First-principles data

[r²SCAN with HSE06 band edges] interface between crystalline Nb3HfN4 and amorphous HfO2 (remark: a learned potential made the glass; doubtful): p-type barrier height = 4.386 eV
[r²SCAN+rVV10] rhombohedral BaSnF6 (10-10)/SiO2 (001) [P4_12_12]: minimum atom–atom distance between film and substrate = 1.59 Å, interface dipole Δ = -2.12 eV
[r²SCAN with HSE06 band edges] interface between crystalline Pb and amorphous Al2O3 (remark: a learned potential made the glass; doubtful): p-type barrier height = 4.122 eV
[r²SCAN with HSE06 band edges] GaAs (001) with a V3Si overlayer (remark: this method failed a lab check: a barrier's change between two contacts on one III–V crystal; this method failed a lab check: a barrier's change between two nitrides or other such compounds on Si or Ge): n-type barrier height = 0.67 eV, p-type barrier height = 0.55 eV
[r²SCAN+rVV10 with HSE06 band edges] trigonal TiTe2 (0001) contact on tetragonal MnF2 (100) (remark: this method failed a lab check: a barrier's change between two metals on one substrate): n-type barrier height = 2.89 eV, p-type barrier height = 1.93 eV
[r²SCAN with HSE06 band edges] c-BN (110) with a V3Sb overlayer (remark: this method failed its lab check): n-type barrier height = 3.30 eV, p-type barrier height = 2.48 eV
[r²SCAN] Si (001) with a Hf5Si3 overlayer, with interfacial N: interfacial energy per unit area (γ_int) = 0.62 J/m²
[r²SCAN+rVV10 with HSE06 band edges] cubic SrF2 (110)/monoclinic Ga2O3 (100): band offset VBM(SrF2) − VBM(Ga2O3) = -2.08 eV, band offset CBM(SrF2) − CBM(Ga2O3) = 2.82 eV
[r²SCAN+rVV10 with HSE06 band edges] tetragonal AgAlSe2 (101)/rhombohedral InGaZnO4 (11-20): band offset VBM(AgAlSe2) − VBM(InGaZnO4) = 1.79 eV, band offset CBM(AgAlSe2) − CBM(InGaZnO4) = 1.12 eV
[r²SCAN with HSE06 band edges] Si (001) with an Y5Si3 overlayer, with interfacial Zn (remark: this method failed its lab check): n-type barrier height = 0.18 eV, p-type barrier height = 0.94 eV
[HSE06] Ga_In at the Au(001)/InP(001) interface, 1.43 × 10¹⁴ atoms per square centimeter (remark: an idealized interface; the same calculation in r2SCAN failed its lab check on Si and Ge): interfacial segregation energy relative to bulk InP = -0.01 eV, electron Schottky barrier height shift, doped minus undoped = -0.01 eV
[r²SCAN] a-SiO2/largely crystalline HfO2 stack with a dipole layer of 50% Ba/50% Ca oxide (remark: a learned potential made the glass): change in threshold voltage = -1.093 V, Δt (thickness added to the stack) = 2.566 Å, energy relative to the crystalline oxide, normalised per cation = -1.103 eV